crystal & space group & case & method & remark & ballistic conductance per width [G₀/nm] & ballistic conductance per cross-sectional area [×10¹⁵ S/m²] & ratio to the bulk's ballistic conductance per area & ratio to the bulk's conductivity (at the same constant relaxation time) \\
\hline
TiAl (titanium aluminide) & P4/mmm & free-standing 0.61 nm thick (001) film, indices of the four-atom cell, 3 atomic layers, both faces Al-terminated, 300 K, current along [1-10] & PBEsol on rescaled r²SCAN geometries & not checked against measurements & 4.18 & 0.534 & 0.602 & 0.525 \\